Computed values

At the r2SCAN level, Au₂Co₂Ti₃Hf (No. 8) (at 5 GPa) shows a volume of 15.3 Å³ per atom.